When the gas-phase dissociative ionization e⁻ + Ir(thd) → Ir⁺ + thd + 2 e⁻ (thd: 2,2,6,6-tetramethyl-3,5-heptanedionato) is calculated with B2GP-PLYP-D3(BJ)//ωB97X-D3(BJ) (remark: not checked against measurements; includes a large, rough spin-orbit shift; a ground state's spin is unsure), the thermochemical threshold at 0 K is 12.31 eV. When the gas-phase ion-pair formation e⁻ + MoO2(OEt) → MoO(OEt)⁺ + O⁻ + e⁻ is calculated with PBE0-D3(BJ)//ωB97X-D3(BJ) (remark: not checked against measurements), the thermochemical threshold at 0 K is 12.38 eV. When NC4H8⁻ formation from TiCl3(NC4H8) by gas-phase DEA with loss of neutral TiCl3 (ligand: pyrrolidino) is calculated with r2SCAN-D4//ωB97X-D3(BJ) (remark: not checked against measurements), the thermochemical threshold at 0 K is 2.73 eV. We ran B2GP-PLYP-D3(BJ)//ωB97X-D3(BJ) on the gas-phase DI process e⁻ + Fe(CO)3(PH3) → 2e⁻ + Fe(CO)2(PH3)⁺ + CO (remark: not checked against measurements; a ground state's spin is unsure; spin-contaminated) and found that its thermochemical threshold at 0 K is 7.92 eV.